Calculated properties

Lu2PbI2 in R-3m, (0001) plane strained biaxially by -2.25% by r2SCAN+D3(BJ) → ε⊥ (normal to the (0001) plane) 1.553 %
TiRh5 in Cmmm by BEEF-vdW → average volume per atom 14.4 Å³ per atom
LiInSnTe3Se in P1 by r²SCAN → calculated band gap Eg 1.40 eV
2H-silver aluminum oxide by DSH → calculated Eg (direct) 4.776 eV
Mn3Ni in Pm-3m by PET-OMAD-S (machine-learned potential) → longitudinal sound velocity vl (polycrystalline) 7.419 km s⁻¹, vt (polycrystal) 4.237 km s⁻¹, Debye temperature derived from elastic moduli 646.4 K
Na2BiInS4 in P2/m, on the lattice of Na2BiInSe4 by GGA-PBEsol → lowest Γ-point phonon frequency excluding acoustic modes (imaginary reported as negative) 55.17 cm^-1
hexagonal barium bromide in P-62m, +1.5% [1-100] uniaxial strain by GGA-PBEsol → static relative permittivity 12.3
Hf2Ti2CN in Pm by GGA-PBEsol (remark: without LO-TO splitting) → ω_max(Γ) 653 cm^-1
YCr2Ga2C in P4/mmm by HSE06 → near-Fermi-level density of states (DOS, window half-width ≈ 0.2 eV) 0.251 states/eV per atom, spin polarisation of the electronic states near the Fermi level 2.98 %, GH 96.34 GPa, Young's modulus (Voigt–Reuss–Hill average) 229.5 GPa, elastic tensor component C11 298.4 GPa, elastic tensor component C12 72.13 GPa
Tl3BiSe4 in I4/mmm by HSE06 → average volume per atom 28.4 Å³ per atom
TaTiMo3 in I4mm by GGA-PBEsol → lowest Γ-point phonon frequency excluding acoustic modes (imaginary reported as negative) 99.24 cm^-1, ρab (phonon-limited, 300 K) 8.007 uOhm cm, phonon-limited resistivity along the c axis at room temperature 13.24 uOhm cm, electron-phonon coupling strength λ 0.397, electron mean free path λ (300 K) 8.125 nm
ordered Si0.5Ge0.5 in Amm2, shear strain of +1.5% between the [100] and [001] directions by PET-MAD-S 1.6 (machine-learned potential) → lowest Γ-point phonon frequency excluding acoustic modes (imaginary reported as negative) 76.46 cm^-1
MgSnTe2 in R-3m, at p = 2 GPa by HISS → near-Fermi-level density of states (DOS, window half-width ≈ 0.2 eV) 0.012 states/eV per atom
NbNiRhAl3 in I4/mmm by r2SCAN+rVV10 → enthalpy of formation -0.70 eV/atom
Hf2BTe in R-3m by SOGGA → near-Fermi-level density of states (DOS, window half-width ≈ 0.2 eV) 0.415 states/eV per atom, mean Fermi velocity ⟨vF⟩ 5.292 10⁵ m/s
SrPdTe in F-43m by rVV10 → enthalpy of formation -1.03 eV/atom